Computed values

formula & case & theory & remark & initial-state O 1s binding-energy shift (relative to its element's mean in the defect-free film) [eV] & initial-state O 1s binding-energy shift (relative to the same atom without the defect) [eV] \\
\hline
amorphous InGaZnO$_4$ quenched at 270 K/ps & O atom (bonded to 4 In; 2.29 Å from the defect) at interstitial H (charge -1; as a hydroxyl; nearest metals Zn at 2.2 Å, Zn at 2.3 Å, In at 2.5 Å, In at 2.6 Å and In at 2.7 Å) & r²SCAN & not checked against measurements; a learned potential made the glass; metals trap two of the electrons, and in HSE06 such forms are almost never as stable as charge +1; includes a lasting rearrangement of the glass; without the cell's charged background, about 0.2 eV higher per unit of positive charge; with the core hole its sign may differ & -0.15 & -0.29 \\